At the harmonic transition-state theory on RPBE//rev-vdW-DF2 level, *AlH3Cl → *AlH2Cl + *H over Ir(111) (remark: a bond is so stretched that an adsorbate may be little more than its pieces; no saddle was found on the path) shows a log10 of the forward rate constant in s⁻¹ (200 °C) of 11.8, a log10 of the forward rate constant in s⁻¹ (300 °C) of 12.1, a log10 of the forward rate constant in s⁻¹ (400 °C) of 12.4 and a log10 of the backward rate constant in s⁻¹ (300 °C, per site at unit coverages) of 12.1.
According to harmonic transition-state theory on RPBE//rev-vdW-DF2, Al(CH3)2Br* dissociation into Al(CH3)Br* and CH3* on Mo(111) has a log10 of the forward rate constant in s⁻¹ (200 °C) of 6.5, a log10 of the forward rate constant in s⁻¹ (300 °C) of 7.5, a log10 of the forward rate constant in s⁻¹ (400 °C) of 8.2, a log10 of the backward rate constant in s⁻¹ (300 °C, per site at unit coverages) of 8.0 and a log10 of the reaction probability per collision from the gas (300 °C) of 0.0.
At the harmonic transition-state theory on rev-vdW-DF2 level, the step in which adsorbed TaF5 and adsorbed SiH3 react to give adsorbed TaF4 and adsorbed SiH3F on Si-terminated TaSi2(10-12) (remark: this method missed its lab check on barriers; the saddle is only one stage's, and another may be higher; DFT didn't follow the whole path) shows a log10 of the forward rate constant in s⁻¹ (200 °C, per site at unit coverages) of 5.1, a log10 of the forward rate constant in s⁻¹ (300 °C, per site at unit coverages) of 6.2, a log10 of the forward rate constant in s⁻¹ (400 °C, per site at unit coverages) of 7.0 and a log10 of the backward rate constant in s⁻¹ (300 °C, per site at unit coverages) of 3.9.
According to harmonic transition-state theory on RPBE//rev-vdW-DF2, the reaction Si2* → 2 Si* on Si-terminated tetragonal WSi2(112) (remark: the surface itself rearranges; the saddle has no imaginary mode on a rigid slab) has a log10 of the forward rate constant in s⁻¹ (200 °C) of 10.3, a log10 of the forward rate constant in s⁻¹ (300 °C) of 10.8 and a log10 of the forward rate constant in s⁻¹ (400 °C) of 11.1.
At the harmonic transition-state theory on RPBE//rev-vdW-DF2 level, the reaction Ti(NH2)CpCl2* → TiCp(NH)Cl2* + H* on N/Ti-terminated TiN(100) (remark: further bonds break past the saddle) shows a log10 of the forward rate constant in s⁻¹ (200 °C) of 1.6, a log10 of the forward rate constant in s⁻¹ (300 °C) of 3.6, a log10 of the forward rate constant in s⁻¹ (400 °C) of 5.0 and a log10 of the backward rate constant in s⁻¹ (300 °C, per site at unit coverages) of 2.8.
At the harmonic transition-state theory on r²SCAN+rVV10//rev-vdW-DF2 level, c-[CCHCHCCHCH]* → CHCHCCHCHC* on W(110) (remark: the same calculation in rev-vdW-DF2 missed its lab check on barriers) shows a log10 of the forward rate constant in s⁻¹ (200 °C) of 6.6, a log10 of the forward rate constant in s⁻¹ (300 °C) of 7.7, a log10 of the forward rate constant in s⁻¹ (400 °C) of 8.5 and a log10 of the backward rate constant in s⁻¹ (300 °C) of -7.2.
At the harmonic transition-state theory on optB88-vdW//rev-vdW-DF2 level, the reaction Al(CH3)F2* → Al(CH3)F* + F* on Rh(211) (remark: the same calculation in rev-vdW-DF2 missed its lab check on barriers) shows a log10 of the forward rate constant in s⁻¹ (200 °C) of 2.9, a log10 of the forward rate constant in s⁻¹ (300 °C) of 4.7, a log10 of the forward rate constant in s⁻¹ (400 °C) of 5.9, a log10 of the backward rate constant in s⁻¹ (300 °C, per site at unit coverages) of 11.1 and a log10 of the reaction probability per collision from the gas (300 °C) of 0.0.
At the harmonic transition-state theory on rev-vdW-DF2 level, *CH2NC(CH3)NC → *CHNC(CH3)NC + *H over Ni(111) (remark: this method missed its lab check on barriers) shows a log10 of the forward rate constant in s⁻¹ (200 °C) of 9.0, a log10 of the forward rate constant in s⁻¹ (300 °C) of 9.7, a log10 of the forward rate constant in s⁻¹ (400 °C) of 10.2 and a log10 of the backward rate constant in s⁻¹ (300 °C, per site at unit coverages) of 7.4.
According to harmonic transition-state theory on optB88-vdW//rev-vdW-DF2, the reaction Mo(N(CH3)2)4* → Mo(CH3NCH2)(N(CH3)2)3* + H* on Si-terminated tetragonal MoSi2(112) precovered with 15.7 Si per nm² (slab cell with a surface area of 1.65 nm²) (remark: the same calculation in rev-vdW-DF2 missed its lab check on clean surfaces' barriers; the surface itself rearranges; the layer rearranges into a lower form than its reference; an adsorbed state may be short-lived; the barrier may be too high, as the path starts above the reactants' lowest state; the search may have missed a lower arrangement of the layer; the layer is metastable; may be too fast, as any rise to the separated fragments isn't counted) has a log10 of the forward rate constant in s⁻¹ (200 °C) of -2.2, a log10 of the forward rate constant in s⁻¹ (300 °C) of 0.5 and a log10 of the forward rate constant in s⁻¹ (400 °C) of 2.3.
At the harmonic transition-state theory on RPBE//rev-vdW-DF2 level, the reaction Cu(cod)* → Cu* + cod* on Cu(111) (cod: 1,5-cyclooctadiene) shows a log10 of the forward rate constant in s⁻¹ (200 °C) of 4.2, a log10 of the forward rate constant in s⁻¹ (300 °C) of 5.7, a log10 of the forward rate constant in s⁻¹ (400 °C) of 6.8 and a log10 of the backward rate constant in s⁻¹ (300 °C, per site at unit coverages) of 12.6.
At the harmonic transition-state theory on r²SCAN+rVV10//rev-vdW-DF2 level, the reaction Co(tmeda)Cl2* + Al(C2H5)3* → Co(tmeda)Cl* + Al(C2H5)3Cl* on Al/Co-terminated CoAl(110) (tmeda: tetramethylethylenediamine) (remark: the same calculation in rev-vdW-DF2 missed its lab check on barriers; the energy of spin polarization is rev-vdW-DF2's; may be too high, as its change with spin is borrowed; only an estimate, as no saddle converged; the slab's lower magnetic state isn't used) shows a log10 of the forward rate constant in s⁻¹ (200 °C, per site at unit coverages) of -0.2, a log10 of the forward rate constant in s⁻¹ (300 °C, per site at unit coverages) of 1.7, a log10 of the forward rate constant in s⁻¹ (400 °C, per site at unit coverages) of 3.0 and a log10 of the backward rate constant in s⁻¹ (300 °C, per site at unit coverages) of -3.9.
At the harmonic transition-state theory on optB88-vdW//rev-vdW-DF2 level, *CCHCCHCH(C)O → *CCHCCCH(C)O + *H over Ru(10-15) (remark: the same calculation in rev-vdW-DF2 missed its lab check on barriers) shows a log10 of the forward rate constant in s⁻¹ (200 °C) of 4.7, a log10 of the forward rate constant in s⁻¹ (300 °C) of 6.4, a log10 of the forward rate constant in s⁻¹ (400 °C) of 7.5 and a log10 of the backward rate constant in s⁻¹ (300 °C, per site at unit coverages) of 6.7.
At the harmonic transition-state theory on r²SCAN+rVV10//rev-vdW-DF2 level, the reaction Al(CH3)I2* → Al(CH3)I* + I* on Al-terminated Al3Ta(110) (remark: the same calculation in rev-vdW-DF2 missed its lab check on barriers) shows a log10 of the forward rate constant in s⁻¹ (200 °C) of 8.7, a log10 of the forward rate constant in s⁻¹ (300 °C) of 9.4, a log10 of the forward rate constant in s⁻¹ (400 °C) of 9.9, a log10 of the backward rate constant in s⁻¹ (300 °C, per site at unit coverages) of 11.4 and a log10 of the reaction probability per collision from the gas (300 °C) of 0.0.
According to harmonic transition-state theory on RPBE//rev-vdW-DF2, dissociation of adsorbed H2 into 2 adsorbed H atoms on Co(0001) (remark: a stray imaginary mode, so a lower structure may lie near; it probably has a faster way to split; DFT didn't follow the whole path) has a log10 of the forward rate constant in s⁻¹ (200 °C) of 12.8, a log10 of the forward rate constant in s⁻¹ (300 °C) of 13.1, a log10 of the forward rate constant in s⁻¹ (400 °C) of 13.1, a log10 of the backward rate constant in s⁻¹ (300 °C, per site at unit coverages) of 7.2 and a log10 of the reaction probability per collision from the gas (300 °C) of -1.3.
According to harmonic transition-state theory on r²SCAN+rVV10//rev-vdW-DF2, the reaction Ni(EtCp)* + H* → Ni* + EtCpH* on Ni/Si-terminated NiSi(111) (EtCpH: 1-ethylcyclopentadiene) (remark: the same calculation in rev-vdW-DF2 missed its lab check on barriers; the saddle is only one stage's, and another may be higher; DFT didn't follow the whole path) has a log10 of the forward rate constant in s⁻¹ (200 °C, per site at unit coverages) of -9.6, a log10 of the forward rate constant in s⁻¹ (300 °C, per site at unit coverages) of -5.5, a log10 of the forward rate constant in s⁻¹ (400 °C, per site at unit coverages) of -2.7 and a log10 of the backward rate constant in s⁻¹ (300 °C, per site at unit coverages) of -1.3.
According to harmonic transition-state theory on optB88-vdW//rev-vdW-DF2, the reaction Mo(OH)* → MoO* + H* on Si-terminated Mo5Si3(110) (remark: the same calculation in rev-vdW-DF2 missed its lab check on barriers; the barrier may be too low, as DFT didn't follow the whole path) has a log10 of the forward rate constant in s⁻¹ (200 °C) of 1.9, a log10 of the forward rate constant in s⁻¹ (300 °C) of 3.7, a log10 of the forward rate constant in s⁻¹ (400 °C) of 5.0 and a log10 of the backward rate constant in s⁻¹ (300 °C, per site at unit coverages) of 1.4.
According to harmonic transition-state theory on rev-vdW-DF2, I elimination from adsorbed cyclo[CH(SiI)CHCHCHCH] to adsorbed cyclo[CH(Si)CHCHCHCH] plus adsorbed I on the Si-terminated NbSi2(10-12) surface (remark: this method missed its lab check on barriers) has a log10 of the forward rate constant in s⁻¹ (200 °C) of 9.5, a log10 of the forward rate constant in s⁻¹ (300 °C) of 10.5, a log10 of the forward rate constant in s⁻¹ (400 °C) of 11.1 and a log10 of the backward rate constant in s⁻¹ (300 °C, per site at unit coverages) of 3.5.
At the harmonic transition-state theory on optB88-vdW//rev-vdW-DF2 level, the reaction Cu(cyclo[CCHCHCHCH])* → Cu* + cyclo[CCHCHCHCH]* on Al-terminated θ-CuAl2(001) (remark: the same calculation in rev-vdW-DF2 missed its lab check on barriers; the saddle has no imaginary mode on a rigid slab; the surface itself rearranges) shows a log10 of the forward rate constant in s⁻¹ (200 °C) of 10.9, a log10 of the forward rate constant in s⁻¹ (300 °C) of 11.2 and a log10 of the forward rate constant in s⁻¹ (400 °C) of 11.4.
According to harmonic transition-state theory on optB88-vdW//rev-vdW-DF2, the loss of one H atom from adsorbed CH3CCHN(CH3)CH3 to the Al/Ni-terminated NiAl(110) surface, leaving CH3CCN(CH3)CH3* and H* (remark: the same calculation in rev-vdW-DF2 missed its lab check on barriers) has a log10 of the forward rate constant in s⁻¹ (200 °C) of 6.4, a log10 of the forward rate constant in s⁻¹ (300 °C) of 7.6, a log10 of the forward rate constant in s⁻¹ (400 °C) of 8.5 and a log10 of the backward rate constant in s⁻¹ (300 °C, per site at unit coverages) of 6.7.
According to harmonic transition-state theory on rev-vdW-DF2, the CH3N(CH)CH3* → CH3N(CH)CH2* + H* step on the Ni-terminated δ-Ni2Si(100) slab (axes b < a < c) (remark: this method missed its lab check on barriers) has a log10 of the forward rate constant in s⁻¹ (200 °C) of 6.3, a log10 of the forward rate constant in s⁻¹ (300 °C) of 7.3, a log10 of the forward rate constant in s⁻¹ (400 °C) of 8.0 and a log10 of the backward rate constant in s⁻¹ (300 °C, per site at unit coverages) of 8.3.
At the harmonic transition-state theory on rev-vdW-DF2 level, CH2CHCH_ads → CHCHCH_ads + H_ads on silicon-terminated TiSi2(111) with the C54 structure (remark: this method missed its lab check on barriers; the surface itself rearranges) shows a log10 of the forward rate constant in s⁻¹ (200 °C) of 6.5, a log10 of the forward rate constant in s⁻¹ (300 °C) of 7.6, a log10 of the forward rate constant in s⁻¹ (400 °C) of 8.4 and a log10 of the backward rate constant in s⁻¹ (300 °C, per site at unit coverages) of 6.5.
According to harmonic transition-state theory on rev-vdW-DF2, the reaction MoOCl4* + Si* → MoOCl3* + SiCl* on Si-terminated Mo3Si(110) (remark: this method missed its lab check on barriers) has a log10 of the forward rate constant in s⁻¹ (200 °C, per site at unit coverages) of 6.0, a log10 of the forward rate constant in s⁻¹ (300 °C, per site at unit coverages) of 7.2, a log10 of the forward rate constant in s⁻¹ (400 °C, per site at unit coverages) of 8.1 and a log10 of the backward rate constant in s⁻¹ (300 °C, per site at unit coverages) of 4.4.
According to harmonic transition-state theory on optB88-vdW//rev-vdW-DF2, H elimination from adsorbed cyclo[CH2CH2CH2CH2CH2CH2] to adsorbed cyclo[CH2CH2CH2CH2CH2CH] plus adsorbed H on the Al-terminated Al3Ti(110) surface (remark: the same calculation in rev-vdW-DF2 missed its lab check on barriers) has a log10 of the forward rate constant in s⁻¹ (200 °C) of -3.8, a log10 of the forward rate constant in s⁻¹ (300 °C) of -1.0, a log10 of the forward rate constant in s⁻¹ (400 °C) of 1.0, a log10 of the backward rate constant in s⁻¹ (300 °C, per site at unit coverages) of 3.7 and a log10 of the reaction probability per collision from the gas (300 °C) of -12.0.